Task: estimate the GGA-PBEsol result for Zn2CdO3 (I-4m2) ((001) biaxial strain, ε = +0.75%).
Answer: a 3.341 Å, c lattice constant 14.21 Å, theoretical density 6.098 g/cm³, mean distance to the closest neighbouring atom 2.017 Å, min. O–1NN distance 1.983 Å and maximum first-shell O–neighbour separation r_max 2.188 Å

Q: What does GGA-PBEsol give for Pb2HfZrO6 (I4mm)?
A: The formation energy is -2.54 eV/atom.

Q: What does LAK give for Ti3HfSi4 (Pmmm) (remark: doubtful: it includes the strain energy of another functional's geometry)?
A: The formation energy is -0.39 eV/atom.

Q: What does GGA-PBEsol give for Ta3CaBa2O9 (P4/mmm) (remark: doubtful)?
A: The density of states N(E) averaged over approximately EF ± 0.4 eV is 0.224 states/eV per atom.